Simulation summary

We ran SOGGA on TaNbCr₃Co in P2/c (2 + 2 superlattice) (remark: doubtful: it includes the strain energy of another functional's geometry) and found that its energy of formation is -0.1 eV per atom.
When HfFeIr2Co2AlGa in Pm (2 + 2 superlattice) is calculated with r²SCAN, the energy of formation is -0.6 eV per atom.
When TiGeO₄ in I4₁/amd is calculated with GGA-PBEsol, the energy of formation is -2.3 eV per atom.
We ran r2SCAN+SOC on Nb₆TeS in P-3 (3 + 3 superlattice) and found that its energy of formation is -0.2 eV per atom.